First-principles data

1. InBY4Sb6 (Cm): r²SCAN E_form -0.4 eV atom⁻¹
2. CdPb6STe6 (R3m): HSE E_form -0.5 eV atom⁻¹
3. InHg2AgS4 (I-42m): r²SCAN+SOC E_form -0.4 eV atom⁻¹
4. BiAgO2 (C2/m): r²SCAN E_form -0.8 eV atom⁻¹
5. Zn6S5Se (Pmm2): r²SCAN+D4 (remark: doubtful: it includes the strain energy of another functional's geometry) E_form -1.0 eV atom⁻¹
6. AlGaCdSSe3 (P1): SevenNet-0 (machine-learned potential) E_form -0.8 eV atom⁻¹
7. Al2CuPS2 (I-4m2): GGA-PBEsol E_form -0.7 eV atom⁻¹
8. CuPSe (Pmn21): GGA-PBEsol E_form 0.0 eV atom⁻¹